Simulation summary

rock-salt CaS [Fm-3m], interstitial Ca, in the growth that favours it most by r²SCAN with HSE06 band edges (remark: further charges may be stable) => ΔHf (EF = E_VBM + Eg/2) 2.12 eV